DFT results

NO adsorbed on bare β-Si3N4(0001), coverage 0.67 per nm², intact; r²SCAN+rVV10 (remark: the surface is metastable, as it has a lower form); E_def(surface): 2.87 eV; adsorbate deformation energy: 1.10 eV; interaction energy (E_int) of the distorted fragments, adsorbate and surface: -6.16 eV; nonlocal dispersion contribution to the adsorption energy: -0.16 eV; change in zero-point energy upon adsorption: 0.11 eV; highest adsorbate harmonic frequency: 1365 cm-1
Si2Cl6 adsorbed on the hydroxylated monoclinic HfO2 (001) surface (7.6 bridging OH/nm²), adsorbed without dissociation, 0.95/nm²; r²SCAN+rVV10 (remark: partly dissociated, with a bond stretched by over 18%); E_def(surface): 1.42 eV; adsorbate deformation energy: 2.97 eV; interaction energy (E_int) of the distorted fragments, adsorbate and surface: -6.56 eV; nonlocal dispersion contribution to the adsorption energy: -0.80 eV
HBr adsorbed on α-cristobalite SiO2(101) with 4.9 NH2 per nm², coverage 0.61 per nm², intact; r²SCAN+rVV10 (remark: the surface is metastable, as it has a lower form; at best metastable, as a reacted form is lower in r2SCAN+rVV10); E_def(surface): 0.04 eV; adsorbate deformation energy: 0.01 eV; interaction energy (E_int) of the distorted fragments, adsorbate and surface: -0.48 eV; nonlocal dispersion contribution to the adsorption energy: -0.14 eV; change in zero-point energy upon adsorption: 0.04 eV; highest adsorbate harmonic frequency: 2270 cm-1
CoCp(CO)2 adsorbed on fluorinated monoclinic ZrO2(-111), with 18.0 F per nm², adsorbed without dissociation, 0.75/nm²; r²SCAN+rVV10 (remark: the surface is metastable, as it has a lower form; a bond of the surface opens); E_def(surface): 0.41 eV; adsorbate deformation energy: 0.06 eV; interaction energy (E_int) of the distorted fragments, adsorbate and surface: -1.37 eV; nonlocal dispersion contribution to the adsorption energy: -0.43 eV
SiHMe3 adsorbed on bare hexagonal La2O3(0001), adsorbed without dissociation, 0.83/nm²; r²SCAN+rVV10 (remark: at best metastable, as a reacted form is lower in r2SCAN+rVV10); E_def(surface): 0.02 eV; adsorbate deformation energy: 0.14 eV; interaction energy (E_int) of the distorted fragments, adsorbate and surface: -0.67 eV; nonlocal dispersion contribution to the adsorption energy: -0.32 eV
Ti(NMe2)4 adsorbed on clean Ta(110), adsorbed without dissociation, 0.81/nm²; r²SCAN+rVV10; E_def(surface): 0.78 eV; adsorbate deformation energy: 2.03 eV; interaction energy (E_int) of the distorted fragments, adsorbate and surface: -6.22 eV; nonlocal dispersion contribution to the adsorption energy: -1.23 eV
ZrCp(NMe2)3 adsorbed on a free monolayer of WSe2, adsorbed without dissociation, 0.66/nm²; r²SCAN+rVV10; E_def(surface): 0.00 eV; adsorbate deformation energy: 0.05 eV; interaction energy (E_int) of the distorted fragments, adsorbate and surface: -0.80 eV; nonlocal dispersion contribution to the adsorption energy: -0.64 eV
Ti(NMe2)4 adsorbed on fluorinated bixbyite In2O3(111), with 3.4 bridging F per nm², adsorbed without dissociation, 0.56/nm²; r²SCAN+rVV10 (remark: a bond of the surface opens); E_def(surface): 1.30 eV; adsorbate deformation energy: 2.10 eV; interaction energy (E_int) of the distorted fragments, adsorbate and surface: -6.10 eV; nonlocal dispersion contribution to the adsorption energy: -0.98 eV
Hf(NEtMe)4 adsorbed on bare Pd(111), adsorbed without dissociation, 0.61/nm²; r²SCAN+rVV10; E_def(surface): 0.36 eV; adsorbate deformation energy: 1.47 eV; interaction energy (E_int) of the distorted fragments, adsorbate and surface: -5.55 eV; nonlocal dispersion contribution to the adsorption energy: -1.61 eV
acetic acid adsorbed on hydroxylated tetragonal SrTiO3(001), SrO-ended, with 3.3 OH that bridge two Sr and 3.3 lattice OH per nm², adsorbed without dissociation, 0.83/nm²; r²SCAN+rVV10 (remark: the real surface's reconstruction is left out; the surface is metastable, as it has a lower form; at best metastable, as a reacted form is lower in r2SCAN+rVV10; a bond of the surface opens); E_def(surface): 1.09 eV; adsorbate deformation energy: 2.37 eV; interaction energy (E_int) of the distorted fragments, adsorbate and surface: -4.85 eV; nonlocal dispersion contribution to the adsorption energy: -0.36 eV
HBr adsorbed at a fluorinated α-Al2O3(0001) surface carrying 5.1 singly coordinated and 5.1 bridging F atoms per nm², adsorbed without dissociation, 0.73/nm²; r²SCAN+rVV10; E_def(surface): 0.58 eV; adsorbate deformation energy: 0.02 eV; interaction energy (E_int) of the distorted fragments, adsorbate and surface: -1.00 eV; nonlocal dispersion contribution to the adsorption energy: -0.18 eV; change in zero-point energy upon adsorption: 0.06 eV; highest adsorbate harmonic frequency: 2224 cm-1
EtOH adsorbed on Si(111), with one OH on each top Si atom, adsorbed without dissociation, 0.87/nm²; r²SCAN+rVV10 (remark: an idealized termination); E_def(surface): 0.28 eV; adsorbate deformation energy: 0.03 eV; interaction energy (E_int) of the distorted fragments, adsorbate and surface: -1.17 eV; nonlocal dispersion contribution to the adsorption energy: -0.18 eV
RuO4 adsorbate on a clean GaN(10-10) substrate, adsorbed without dissociation, 1.01/nm²; r²SCAN+rVV10 (remark: the gap nearly closes, so it's sensitive to the cell and method; at best metastable, as a reacted form is lower in r2SCAN+rVV10); E_def(surface): 0.73 eV; adsorbate deformation energy: 2.59 eV; interaction energy (E_int) of the distorted fragments, adsorbate and surface: -5.58 eV; nonlocal dispersion contribution to the adsorption energy: -0.38 eV; change in zero-point energy upon adsorption: 0.02 eV; highest adsorbate harmonic frequency: 951 cm-1
TaCl5 adsorbed on fluorinated β-Ga2O3(010) with 2.9 terminal and 8.7 bridging F per nm², adsorbed without dissociation, 0.73/nm²; r²SCAN+rVV10 (remark: the surface is metastable, as it has a lower form); E_def(surface): 1.13 eV; adsorbate deformation energy: 1.11 eV; interaction energy (E_int) of the distorted fragments, adsorbate and surface: -4.33 eV; nonlocal dispersion contribution to the adsorption energy: -0.54 eV; change in zero-point energy upon adsorption: 0.03 eV; highest adsorbate harmonic frequency: 420 cm-1
SiMe3(NMe2) adsorbed on bare WC(0001), ending in W, adsorbed without dissociation, 1.14/nm²; r²SCAN+rVV10 (remark: at best metastable, as a reacted form is lower in r2SCAN+rVV10); E_def(surface): 0.11 eV; adsorbate deformation energy: 0.40 eV; interaction energy (E_int) of the distorted fragments, adsorbate and surface: -1.81 eV; nonlocal dispersion contribution to the adsorption energy: -0.77 eV